r²SCAN + SOC run on MoMnIr2 intermetallic (P4/mmm, tetragonal) finished: magnetocrystalline anisotropy coefficient = -2.84 MJ/m³, magnetocrystalline anisotropy energy = -1.0 meV per magnetic atom
r²SCAN with HSE06 band edges run on Ruddlesden-Popper ZrBa2O4 (I4/mmm, tetragonal), Ba_Zr defect (remark: further charges may be stable) finished: (0/2-) transition level above the valence band = 1.64 eV, (0/2-) transition level below the conduction band = 2.96 eV
r²SCAN + SOC run on Zr5Fe4Cu intermetallic (P4/mmm, tetragonal) finished: magnetocrystalline anisotropy coefficient = 0.15 MJ/m³, magnetocrystalline anisotropy energy = 0.038 meV per magnetic atom
HSE06 + SOC run on BaI2O6 (C2/c, monoclinic), hole carriers finished: maximum power factor divided by relaxation time at 300 K = 12 ×10¹⁰ W/(m K² s), maximum power factor divided by relaxation time at 600 K = 24 ×10¹⁰ W/(m K² s), maximum power factor divided by relaxation time at 900 K = 28 ×10¹⁰ W/(m K² s)
r²SCAN+rVV10 run on Li2HgGa2Cl6 (P-1) finished: ηQ(Li) = 0.33, main component Vzz of the EFG tensor at Hg = 9.04 ×10²¹ V/m², ηQ(Hg) = 0.45
r²SCAN+rVV10 run on K2MgPaS4 (potassium magnesium protactinium sulfide) (P2/m, monoclinic) finished: cohesive energy = 4.59 eV per atom, ρ_calc = 3.85 g/cm³
r²SCAN run on CuP2O6 (C2/c), at 300 K finished: median τph (heat carriers, lowest-κ direction) = 2.4 ps
r²SCAN run on AgScV2O7 (silver scandium vanadium oxide) (C2, monoclinic) finished: rms displacement u_rms of Ag along [100] at T = 298 K = 0.220 angstrom, square root of the b-axis mean-square displacement of Ag at 298 K = 0.115 angstrom, rms thermal displacement of Ag atoms parallel to c at 298 K = 0.252 angstrom, rms displacement u_rms of Sc along [100] at T = 298 K = 0.084 angstrom, square root of the b-axis mean-square displacement of Sc at 298 K = 0.082 angstrom, rms thermal displacement of Sc atoms parallel to c at 298 K = 0.077 angstrom
r²SCAN run on MnRuIr2 (P4/mmm) finished: main component Vzz of the EFG tensor at Ir = -7.74 ×10²¹ V/m², ηQ(Ir) = 0.60
r²SCAN run on MnCr2VO8 (manganese chromium vanadium oxide) (Cmmm, orthorhombic) finished: TCW = 74 K, magnon band width = 541 meV, magnon stiffness = 550 meV Å², exchange stiffness parameter = 3.8 pJ/m
r²SCAN run on Y5Tl3 intermetallic (P63/mcm, hexagonal) finished: lowest-energy plasmon = 11.28 eV
r²SCAN run on a-Al2O3/1L-MoSe2 interface (remark: a learned potential made the glass; this method failed its lab check) finished: gate dielectric density = 3.015 g/cm³, high-frequency dielectric constant of the insulator = 2.713